First-principles data

r²SCAN gives orthorhombic CaGaF$_{5}$ (P2$_{1}$2$_{1}$2$_{1}$) a minimum Ga–F interatomic distance of 1.82 Å and a minimum Ca–F interatomic distance of 2.18 Å. r²SCAN+U gives Cu6MgOF11 (P1) a minimum Cu–F interatomic distance of 1.86 Å, a minimum Cu–O interatomic distance of 1.91 Å and a minimum Mg–F interatomic distance of 1.93 Å. r²SCAN+rVV10 predicts that tetragonal Cs$_{3}$Na$_{2}$I$_{3}$Cl$_{2}$ (I4/mmm) has a minimum Na–Cl interatomic distance of 2.75 Å, a minimum Na–I interatomic distance of 3.01 Å and a minimum Cs–I interatomic distance of 3.70 Å. r²SCAN predicts that Mg2AuIn8 (P4/mmm) has a minimum Au–In interatomic distance of 2.87 Å, a minimum Mg–In interatomic distance of 3.18 Å and a minimum In–In interatomic distance of 3.20 Å. r²SCAN gives orthorhombic CsRbCdGe (Amm2) a minimum Cd–Ge interatomic distance of 2.60 Å, a minimum Rb–Rb interatomic distance of 3.84 Å and a minimum Cs–Cs interatomic distance of 3.85 Å. r²SCAN+U predicts that monoclinic NaCu(SO$_{4}$)F (C2/c) has a minimum S–O interatomic distance of 1.47 Å, a minimum Cu–F interatomic distance of 1.89 Å and a minimum Na–F interatomic distance of 2.19 Å. r²SCAN+rVV10 gives monoclinic Rb$_{3}$AcNp$_{2}$Te$_{6}$ (C2/m) a minimum Np–Te interatomic distance of 3.19 Å, a minimum Ac–Te interatomic distance of 3.32 Å and a minimum Rb–Te interatomic distance of 3.59 Å. r²SCAN predicts that orthorhombic TlCuPu$_{2}$O$_{8}$ (Cmmm) has a minimum Cu–O interatomic distance of 1.89 Å, a minimum Pu–O interatomic distance of 1.89 Å and a minimum Tl–O interatomic distance of 2.00 Å. r²SCAN+rVV10 gives CaLa2Te3 (P-3m1) a minimum Ca–Te interatomic distance of 3.17 Å and a minimum La–Te interatomic distance of 3.18 Å. r²SCAN predicts that hexagonal ZrMn$_{6}$Ga$_{2}$Sn$_{4}$ (P6/mmm) has a minimum Mn–Ga interatomic distance of 2.69 Å, a minimum Mn–Sn interatomic distance of 2.78 Å and a minimum Zr–Sn interatomic distance of 2.98 Å. r²SCAN+rVV10 predicts that hexagonal RbAgSe (P6$_{3}$/mmc) has a minimum Ag–Se interatomic distance of 2.62 Å and a minimum Rb–Ag interatomic distance of 3.57 Å. r²SCAN predicts that orthorhombic BaCu$_{4}$Te$_{3}$ (Cmcm) has a minimum Cu–Cu interatomic distance of 2.53 Å, a minimum Cu–Te interatomic distance of 2.61 Å and a minimum Ba–Te interatomic distance of 3.57 Å. r²SCAN+rVV10 gives tetragonal RbMgBrCl$_{2}$ (P4/mmm) a minimum Mg–Cl interatomic distance of 2.49 Å, a minimum Mg–Br interatomic distance of 2.66 Å and a minimum Rb–Br interatomic distance of 3.52 Å. r²SCAN predicts that monoclinic YZr$_{3}$F$_{15}$ (C2/c) has a minimum Zr–F interatomic distance of 1.99 Å and a minimum Y–F interatomic distance of 2.23 Å. r²SCAN predicts that tetragonal Sr$_{2}$Pd$_{4}$Sn$_{3}$Si (P-4m2) has a minimum Pd–Si interatomic distance of 2.60 Å, a minimum Pd–Sn interatomic distance of 2.60 Å and a minimum Sr–Sn interatomic distance of 3.47 Å. r²SCAN+rVV10 predicts that triclinic C$_{10}$H$_{13}$NOS (P-1) has a minimum H–N interatomic distance of 1.02 Å, a minimum C–H interatomic distance of 1.08 Å, a minimum C–O interatomic distance of 1.32 Å, a minimum C–C interatomic distance of 1.38 Å and a minimum C–S interatomic distance of 1.68 Å.